Calculated properties

r2SCAN+rVV10 run on Hg5Se4S (P3m1), (11-21) surface finished: surface energy σ = 0.30 J/m^2
r2SCAN+rVV10 run on (123) Cs2Mg3Te4 surface (Ibam) finished: surface energy σ = 0.35 J/m^2
DFT (r2SCAN) run on (010) CsCuHfSe3 surface (Cmcm) finished: surface energy σ = 0.26 J/m^2
r2SCAN+rVV10 run on (11-20) Ba2Zn2Sb2O surface (P6_3/mmc) finished: surface energy σ = 0.79 J/m^2
r2SCAN+rVV10 run on (010) NaAlF4 surface (Cmcm) finished: surface energy σ = 0.40 J/m^2
r2SCAN+rVV10 run on Na6GaGe2 (C2/m), (110) surface (remark: perhaps lowered by a distortion) finished: surface energy σ = 0.21 J/m^2
DFT (r2SCAN) run on (111) Hf2O surface (Pnnm) finished: surface energy σ = 1.89 J/m^2
DFT (r2SCAN) run on (0001) SrBON surface (R-3c) finished: surface energy σ = 0.96 J/m^2
DFT (r2SCAN) run on (10-17) ordered Mg0.75Cd0.25Fe2 surface (R3m) finished: surface energy σ = 1.66 J/m^2
r2SCAN+rVV10 run on (11-20) Rh2In5 surface (P6_3/mmc) finished: surface energy σ = 0.98 J/m^2
r2SCAN+rVV10 run on (33-1) CdZn2O3 surface (Cc) finished: surface energy σ = 1.24 J/m^2
DFT (r2SCAN) run on (11-20) HoNiCu4 surface (P-6m2), spin polarisation off finished: surface energy σ = 1.72 J/m^2
DFT (r2SCAN) run on Sr2MgUO6 (P21/c), (10-2) surface (remark: perhaps lowered by a distortion) finished: surface energy σ = 1.15 J/m^2
DFT (r2SCAN) run on (023) Al7BN8 surface (Cm) finished: surface energy σ = 2.21 J/m^2
DFT (r2SCAN) run on (010) Pb2B2O5 surface (P1) finished: surface energy σ = 0.51 J/m^2
DFT (r2SCAN) run on (102) AgBS2 surface (I-42d) finished: surface energy σ = 0.30 J/m^2